the gas-phase reaction C2H4 → C2H2 + H2 by optB88-vdW//PBE0-D3(BJ) (remark: not checked against measurements) => enthalpy change for the reaction at 298 K 175.5 kJ mol⁻¹
gas-phase reaction BiPh3 + H2O → BiPh2(OH) + C6H6 by r2SCAN-D4//PBE0-D3(BJ) (remark: not checked against measurements) => ΔH(298 K) of reaction -31.8 kJ mol⁻¹